Calculated properties

According to r2SCAN, Sc₆Ga₂Al in P6̄2m has a Sc 3d PDOS at EF (states/eV/Sc atom) of 0.64, a Ga 4s PDOS at EF (states/eV/Ga atom) of 0.009, a Ga 4p PDOS at EF (states/eV/Ga atom) of 0.14 and an Al 3p PDOS at EF (states/eV/Al atom) of 0.17.

According to HSE06, CsNiRuCl6 in P312 has a computed minimum direct band gap of 2.12 eV.

According to r2SCAN, YIrSn in P6̄2m has a density of electronic states at εF of 0.67 per eV per atom.

According to r2SCAN+rVV10, Cs₃NaTh₂S₆ in C2/m has an effective hole mass parallel to b of 2.3 m_e, a hole effective mass along [101] of 2.9 m_e and a hole mass 8° off [101̄] of 3.6 m_e.

At the r2SCAN level, Zn₂Ga₄Al₅ in P1̄ shows an unscreened plasma energy of the conduction electrons of 8.41 eV, a lowest principal unscreened plasma frequency of 7.79 eV, a ħω of the lowest plasmon of 14.51 eV, a plasmonic figure of merit −ε′/ε″ at 633 nm of 1.8, a solar energy absorption of an opaque layer of 11 % and a visible light transmittance of a 10 nm film of 8 %.

At the r2SCAN level, TiFeP in P2₁/m shows a Drude plasma energy ħΩ_p of 1.90 eV, a Fermi-surface rms average of vF of 1.88 ×10⁵ m/s, a ρ0 × λ of 27.9 ×10⁻¹⁶ Ω m², a minimum plasma energy ħω_p of 1.55 eV, a plasma frequency along the direction where it is highest of 2.25 eV and a resistivity–mean free path product along the best axis of 20.4 ×10⁻¹⁶ Ω m².

According to r2SCAN+rVV10, CsKWS₄ in P2₁/m has a b-axis electron effective mass of 0.97 m_e, an electron effective mass at 4° from c* of 2.8 m_e and an electron effective mass along a direction 4° from [100] of 10 m_e.

At the r2SCAN+U level, FeAuO4 in I41md shows a valence-band separation Ev1 − Ev2 within the VBM spin channel of 0.09 eV.

According to r2SCAN+rVV10, ScPSe₄ in C2/m has an elastic modulus c46 of -3.8 GPa.

According to r2SCAN, Zr₂Mn₂In in Cmmm has a 400–700 nm absorption cross section per volume of a sphere in water in the small-particle limit of 15 μm²/μm³ and a 700–1350 nm absorption cross section per volume of a sphere in water in the small-particle limit of 5.0 μm²/μm³.

According to r2SCAN+rVV10, Cs2RbRhCl6 in Fm-3m has a highest zero-field quadrupole resonance frequency of the Cl nuclei of 17.7 MHz.

According to r2SCAN, MoPdPt₄ in C2/m has an ε1 at 633 nm of -7.4 and an optical dielectric constant (imaginary part, 633 nm) of 43.

According to r2SCAN+U+rVV10, MoOF in P3m1 has an electric field gradient Vzz at Mo of 5.22 ×10²¹ V/m², an asymmetry parameter η of the Mo EFG tensor of 0.00, a Mo quadrupolar coupling constant CQ (absolute value) of 2.78 MHz, a highest zero-field quadrupole resonance frequency of the Mo nuclei of 0.833 MHz, an electric field gradient Vzz at O of -6.32 ×10²¹ V/m² and an asymmetry parameter η of the O EFG tensor of 0.00.

According to r2SCAN, Ni₃Pt₂Cu₃ in Pmmm has a magnetic polarization J of 0.31 T and a spin polarization ratio at the Fermi level of -46 %.

According to r2SCAN, Cs₂Ca₂Si₃O₉ in Pc has a mean Bader charge on cesium atoms of 0.86 e, a mean Bader charge on calcium atoms of 1.62 e, a mean Bader charge on silicon atoms of 3.32 e and a mean Bader charge on oxygen atoms of -1.66 e.

At the r2SCAN shifted to the HSE06 gap level, TlPd(SO4)2 in P-1 shows a refractive index n at 53° from [010] (λ = 589 nm) of 2.06, a refractive index n at 39° from [010] (λ = 589 nm) of 2.19 and an index of refraction at 39° to the a-axis for a wavelength of 589 nm of 2.23.

According to r2SCAN, SrMg₄In in Pmma has a nearest-neighbour Mg–In distance of 2.81 angstrom and a nearest-neighbour Sr–In distance of 3.28 angstrom.

According to r2SCAN, MgHfZn₂ in P4/mmm has an interband imaginary permittivity ε″ at 3 eV of 19 and an interband imaginary permittivity ε″ at 5 eV of 5.9.

At the r2SCAN level, BaCaGa2 in Cmcm shows a 400–700 nm absorption cross section per volume of a sphere in water in the small-particle limit of 23 μm²/μm³ and a 700–1350 nm absorption cross section per volume of a sphere in water in the small-particle limit of 8.0 μm²/μm³.

At the r2SCAN level, MgCo₆SbAs₃ in P6̄m2 shows a density of electronic states at εF of 0.39 per eV per atom.

At the r2SCAN level, CaPb₃Zr₄O₁₂ in P1 shows an electric field gradient Vzz at Ca of 1.61 ×10²¹ V/m², an asymmetry parameter η of the Ca EFG tensor of 0.43, a Ca quadrupolar coupling constant CQ (absolute value) of 1.59 MHz and a highest zero-field quadrupole resonance frequency of the Ca nuclei of 0.334 MHz.

According to r2SCAN+rVV10, Cs₂GdYTe₄ in P3̄m1 has a Gd spin moment magnitude (with SOC) of 7.01 μB.

At the r2SCAN+U level, Zn₂NiTeO₆ in C2/c (remark: elastically unstable) shows a ρ_calc of 6.32 g cm⁻³.

According to r2SCAN, SrCuSn₃ in I4mm has a reflectance at 450 nm of 62 %, a reflectance at 550 nm of 59 %, a reflectance at 633 nm of 59 % and a reflectance at 650 nm of 59 %.

At the r2SCAN+U level, Li₃Cr₂(PO₄)₂F₂ in P1̄ shows an occupation n_3d per Cr atom of 4.2, an occupied Cr 3d band centre relative to the VBM of -3.20 eV, an occupation n_3p per P atom of 1.1, an occupied P 3p band centre relative to the VBM of -7.89 eV, an occupation n_2p per O atom of 5.1 and an occupied O 2p band centre relative to the VBM of -5.62 eV.

At the r2SCAN shifted to the HSE06 gap level, KCr₃S₃ in P6₃/m shows a no(589 nm) of 2.64 and a refractive index along the c axis at 589 nm of 4.61.

According to r2SCAN, TbCoGe in Pnma has a compression modulus of 75 GPa.

According to r2SCAN, NiRhCuSb in F-43m has an occupation n_5s per Sb atom of 1.5, a Sb 5s-band center vs. EF (occupied states) of -11.18 eV, an occupation n_5p per Sb atom of 3.5 and a Sb 5p-band center vs. EF (occupied states) of -5.20 eV.

At the r2SCAN+rVV10 level, BaAgInSe₃ in P2₁/m shows an effective hole mass parallel to b of 0.35 m_e, a mh at 6° to [100] of 2.4 m_e and a mh at 6° to the (001) plane normal of 14 m_e.

At the HSE06 level, MnHfBr6 in P-31c shows a computed Eg of 3.86 eV.

At the r2SCAN level, La₁₂Al₇Si in I4/mcm shows a ΔHf of -0.39 eV/atom.

At the r2SCAN+U level, CaCu₂GaF₈ in C2/m shows an occupation n_2p per F atom of 5.7 and a F 2p-band center vs. EF (occupied states) of -5.88 eV.